{"formula": "La2Au7Al3", "sg": "P2/m", "case": "Pb at the Al position (next to 2 Al and 6 Au), site fraction 1/6", "xc": "PET-MAD-S 1.6 (machine-learned potential)", "substitution energy [eV]": 0.84}
{"formula": "titanite-type CaGe2O5", "sg": "C2/c", "case": "Cr at the Ge position (6-fold site), site fraction 1/8", "xc": "r²SCAN+rVV10", "net spin moment of the cell [μB]": 2, "largest spin moment on one atom [μB]": 1.778}
{"formula": "Ca2Au6Sb", "sg": "P-3m1", "case": "(10-10) surface plane, film thickness 5.5 Å", "xc": "HISS", "remark": "doubtful", "density of states within about 0.2 eV of the Fermi level [states/eV per atom]": 0.349}
{"formula": "Rb2SnSb2", "sg": "C2/c", "xc": "DFT-HSE06", "calculated widest gap near the Fermi level [eV]": 1.226, "calculated gap between filled and empty levels [eV]": 1.226}
{"formula": "Fr2ThI6", "sg": "P-3m1", "case": "(0001) surface plane, film thickness 13.7 Å", "xc": "DFT-PBEsol", "electron affinity [eV]": 2.68}
{"formula": "Mg2RhGa", "sg": "P6_3/mmc", "case": "neutral interstitial Rh, 32-site supercell, all Δμ = 0 relative to the elemental phases", "xc": "r²SCAN+SOC", "remark": "doubtful: it includes the strain energy of another functional's geometry", "defect formation energy [eV]": -1.56}
{"formula": "W2TiSiC4", "sg": "P3m1", "xc": "DFT-r2SCAN", "lattice constant a [Å]": 3.203, "lattice constant c [Å]": 11.01, "density [g/cm³]": 8.345, "mean distance to the nearest neighbour [Å]": 1.958, "shortest distance between two atoms [Å]": 1.907}
{"formula": "W2Mo5C7", "sg": "P-6m2", "xc": "DFT-PBEsol", "energy of formation [eV per atom]": -0.23}
{"formula": "Hf2Mo3Ge4", "sg": "P2_1/c", "xc": "DFT-r2SCAN", "lattice constant a [Å]": 6.834, "lattice constant b [Å]": 6.843, "lattice constant c [Å]": 6.708}
{"formula": "GdCo2Si2", "sg": "I4/mmm", "case": "neutral Co-on-Gd antisite, 40-atom supercell", "xc": "DFT-PBEsol", "mean outward shift of the defect site's first shell of neighbours [Å]": -0.026, "largest shift of a host atom [Å]": 0.058}
{"formula": "Sc2PBi", "sg": "R3m", "xc": "DFT (LDA)", "calculated band gap [eV]": 0.00}
{"formula": "SrMgAu5", "sg": "I-4m2", "case": "(100) surface plane, film thickness 3.6 Å", "xc": "rev-vdW-DF2", "remark": "doubtful: it includes the strain energy of another functional's geometry", "surface energy [J/m²]": 1.12}
{"formula": "Pt3Au2", "sg": "R-3m", "xc": "PET-OMat-S (machine-learned potential)", "volume [Å³ per atom]": 16.4}
{"formula": "titanium disilicide", "sg": "P3_212", "case": "Sn at the Ti position, site fraction 1/9", "xc": "DFT-PBEsol", "substitution energy [eV]": 3.99}
{"formula": "Ag2Ga4As2Se3S", "sg": "C2", "xc": "DFT-HSE06", "calculated band gap [eV]": 0.90}
{"formula": "CaPtAs", "sg": "Pmc2_1", "case": "(110) surface plane, film thickness 11.7 Å", "xc": "DFT-HSE06", "calculated band gap [eV]": 0.59, "measured": "bulk CaPtAs (I41md): band gap = 0 eV (a metal, no gap)"}
{"formula": "MgCdZn2Te4", "sg": "Pm", "case": "neutral Zn vacancy defect (site 1 of 2), 32-site supercell, all Δμ = 0 relative to the elemental phases", "xc": "PET-OMat-S (machine-learned potential)", "defect formation energy [eV]": 2.24}
{"formula": "RbNaCdO2", "sg": "C2/c", "case": "(001) surface, 9.6 Å film", "xc": "DFT-r2SCAN", "electron affinity [eV]": 1.90}
{"formula": "Hg7BiO8", "sg": "P1", "case": "intermediate pair", "xc": "r²SCAN+D3(BJ)", "calculated widest gap near the Fermi level [eV]": 0.792, "calculated gap between filled and empty levels [eV]": 0.792}
{"formula": "YNi2Cu", "sg": "R-3m", "case": "(11-20) surface plane, film thickness 4.0 Å", "xc": "DFT-PBEsol", "surface energy [J/m²]": 1.77}
{"formula": "Hf2NbTe6", "case": "neutral Te vacancy defect (next to 1 Hf and 2 Nb) in a sheet, 27-site supercell, all Δμ = 0 relative to the elemental phases", "xc": "DFT-HSE06", "remark": "doubtful: it includes the strain energy of another functional's geometry", "defect formation energy [eV]": 1.53}
{"formula": "IrSb2", "sg": "P2_1/c", "case": "(010) surface plane, film thickness 6.6 Å", "xc": "DFT-r2SCAN", "ionization potential [eV]": 4.75}
{"formula": "Sc4AsSbBi2", "sg": "P2/m", "case": "Sn at the Bi position (site 1 of 2), site fraction 1/8", "xc": "SOGGA", "density of states within about 0.4 eV of the Fermi level [states/eV per atom]": 0.307}
{"formula": "CuAgHgSiS4", "sg": "Pc", "xc": "DFT-r2SCAN", "volume [Å³ per atom]": 20.7}